DFT results

- O-vacancy complex with 2 N in place of 2 neighboring O, near the interface between amorphous SiO2 and the amorphous InGaZnO4 beneath it, distance from interface 1 into the amorphous SiO2: 0.3 Å: HISS (remark: one site in one model; a metastable level in HSE06; the defect moves or rebonds away from this site; includes a wider rearrangement of the stack; the same calculation in HSE06 missed its lab check) +1/0 trap level above the valence band edge of amorphous InGaZnO4 1.67 eV
- an O vacancy with 2 Al in place of 2 Hf beside it near the interface of amorphous HfO2 on amorphous InGaZnO4, 0.0 Å into the amorphous HfO2 from interface 1: TASK (remark: one site in one model; one charge is only metastable; the glass itself may hold the carrier; the defect moves or rebonds away from this site; includes a wider rearrangement of the stack; involves a charge at which the stack's own anions bond to each other; an unsure charge correction; the same calculation in HSE06 missed its lab check) +2/0 trap level above the valence band edge of amorphous InGaZnO4 0.11 eV
- V_O + NH complex near the a-Al2O3/a-InGaZnO4 interface, distance from interface 1 into the amorphous InGaZnO4: 0.2 Å: HISS (remark: one site in one model; the passivant doesn't stay bonded at the defect; includes a wider rearrangement of the stack; an unsure charge correction; the same calculation in HSE06 missed its lab check) +6/+5 trap level above the valence band edge of amorphous InGaZnO4 1.74 eV